{"compound": "indium gallium arsenide InGa5As6", "space_group": "P3m1", "system": "[0001] axis strained uniaxially by -1%", "method": "GFN1-xTB (tight binding)", "lowest optical phonon frequency at Γ (imaginary shown as negative) [cm^-1]": 21.65}
{"compound": "Al5NP3As", "space_group": "Imm2", "method": "GFN1-xTB (tight binding)", "lowest optical phonon frequency at Γ (imaginary shown as negative) [cm^-1]": 62.26}
{"compound": "GaPSe3", "space_group": "R-3", "method": "LDA", "lowest optical phonon frequency at Γ (imaginary shown as negative) [cm^-1]": -47.47}
{"compound": "InAl2BAs4", "space_group": "P3m1", "method": "PET-OMat-S (machine-learned potential)", "lowest optical phonon frequency at Γ (imaginary shown as negative) [cm^-1]": 44.00}
{"compound": "thorium technetium silicide ThTc2Si2", "space_group": "I4/mmm", "system": "biaxial ε∥ = -1.6%, (001) plane", "method": "PBEsol", "lowest optical phonon frequency at Γ (imaginary shown as negative) [cm^-1]": 101.3}
{"compound": "R8 Si", "space_group": "R-3", "system": "+2% biaxial strain in the (0001) plane, other dimensions held", "method": "PBE", "lowest optical phonon frequency at Γ (imaginary shown as negative) [cm^-1]": 138.5}
{"compound": "ScNaSn intermetallic", "space_group": "F-43m", "method": "PBE", "lowest optical phonon frequency at Γ (imaginary shown as negative) [cm^-1]": 103.8}
{"compound": "lanthanum lutetium oxide", "space_group": "P21/m", "method": "PBEsol", "lowest optical phonon frequency at Γ (imaginary shown as negative) [cm^-1]": 77.34, "ε∞ (isotropic average)": 4.785, "orientationally averaged refractive index in the long-wavelength limit": 2.188}